First-principles data

Y2BiN [P3121] was studied in a learned potential, on a structure that the potential relaxed and DFT didn't, where its volume of the MLFF-optimized structure without DFT optimization equals 25.95 Å³ per atom, its MLIP formation energy (MLIP-relaxed structure, no DFT relaxation) equals -1.290 eV per atom and its machine-learned force field energy above the hull of competing phases (MLFF-optimised geometry, not optimised by DFT) equals 212 meV atom⁻¹.